Within r²SCAN + SOC + Boltzmann transport with a constant mean free path, TiP-type ZrAs in #194 (r2SCAN-relaxed structure) (remark: the same calculation in r2SCAN missed its lab check) is found to have a 295 K Hall concentration (unsigned, from the mean Hall coefficient) of 0.567 ×10²² cm⁻³ and a carrier Hall mobility normalised to a mean free path of 1 nm at 295 K of 3.89 cm²/Vs. Within r²SCAN + Boltzmann transport with a constant mean free path, Y$_{2}$Ni$_{12}$As$_{7}$ in #174 (r2SCAN-relaxed structure) (remark: this method missed its lab check; so anisotropic that a polycrystal's value can lie far from the mean) is found to have a 295 K Hall concentration (unsigned, from the mean Hall coefficient) of 0.840 ×10²² cm⁻³ and a carrier Hall mobility normalised to a mean free path of 1 nm at 295 K of 2.73 cm²/Vs. LaRh$_{2}$Ge$_{2}$ in #139 (r2SCAN-relaxed structure) was studied in LAK + Boltzmann transport with a constant mean free path (remark: the same calculation in r2SCAN missed its lab check; so anisotropic that a polycrystal's value can lie far from the mean), where its 295 K Hall concentration (unsigned, from the mean Hall coefficient) equals 10.6 ×10²² cm⁻³ and its carrier Hall mobility normalised to a mean free path of 1 nm at 295 K equals 0.350 cm²/Vs. Ca$_{2}$Hg in #62 (crystal structure from r2SCAN, cell edges b, a, c in order of increasing length) was studied in LAK + Boltzmann transport with a constant mean free path (remark: the same calculation in r2SCAN missed its lab check; so anisotropic that a polycrystal's value can lie far from the mean), where its 295 K Hall concentration (unsigned, from the mean Hall coefficient) equals 0.844 ×10²² cm⁻³ and its carrier Hall mobility normalised to a mean free path of 1 nm at 295 K equals 3.36 cm²/Vs. CaPtP in #26 (relaxed using the r2SCAN functional, a the shortest axis and b the longest) was studied in r²SCAN + Boltzmann transport with a constant mean free path (remark: this method missed its lab check; its Fermi surface is small, so slight doping could change this greatly; it has a gap, or nearly one, in some functional, so may be no metal; the bands' parts of the mean Hall coefficient nearly cancel, so unequal scattering could change even its sign; so anisotropic that a polycrystal's value can lie far from the mean), where its 295 K Hall concentration (unsigned, from the mean Hall coefficient) equals 0.0560 ×10²² cm⁻³ and its carrier Hall mobility normalised to a mean free path of 1 nm at 295 K equals 2.81 cm²/Vs. Within r²SCAN + Boltzmann transport with a constant mean free path, A15 Mo3Pt in Pm-3n (r2SCAN structure) (remark: this method missed its lab check; the lattice has imaginary phonons at 295 K in one or more functionals; the bands' parts of the mean Hall coefficient nearly cancel, so unequal scattering could change even its sign) is found to have a 295 K Hall concentration (unsigned, from the mean Hall coefficient) of 13.7 ×10²² cm⁻³ and a carrier Hall mobility normalised to a mean free path of 1 nm at 295 K of 0.485 cm²/Vs. Within HSE06 + Boltzmann transport with a constant mean free path, Au$_{2}$Ga in #36 (relaxed using the r2SCAN functional, a the shortest axis and b the longest) (remark: the same calculation in r2SCAN missed its lab check) is found to have a 295 K Hall concentration (unsigned, from the mean Hall coefficient) of 2.01 ×10²² cm⁻³ and a carrier Hall mobility normalised to a mean free path of 1 nm at 295 K of 1.21 cm²/Vs. YPt2Si2 in P4/nmm (r2SCAN structure) was studied in PBEsol + Boltzmann transport with a constant mean free path (remark: the same calculation in r2SCAN missed its lab check), where its 295 K Hall concentration (unsigned, from the mean Hall coefficient) equals 7.59 ×10²² cm⁻³ and its carrier Hall mobility normalised to a mean free path of 1 nm at 295 K equals 0.685 cm²/Vs.